DFT results

K2SiC23N(PF6)F6 (010) surface (P1, no. 1), another cut / r²SCAN+rVV10 (remark: may be polar) / surface energy per unit area 0.25 J m⁻²
Na4CdO3 (101) surface (I-4m2, no. 119) / r²SCAN+rVV10 / surface energy per unit area 0.54 J m⁻²
FeNi3Ge4 (Pm), (011) surface / DFT-PBEsol / surface energy per unit area 1.63 J m⁻²
ScSn2SbS6 (011) surface (P2_1, no. 4) / r²SCAN+rVV10 / surface energy per unit area 0.35 J m⁻²
Ti6Sn2O (I4/mmm), (112) surface / DFT (r2SCAN) / surface energy per unit area 1.62 J m⁻²
Heusler Rh2MnGe (110) surface / DFT (r2SCAN) / surface energy per unit area 1.54 J m⁻²
Nb2VTe4 (20-1) surface (P2_1/m, no. 11) / r²SCAN+rVV10 / surface energy per unit area 0.65 J m⁻²
Zr3Co3GaSi2 (111) surface (Pnma, no. 62) / DFT (r2SCAN) / surface energy per unit area 2.09 J m⁻²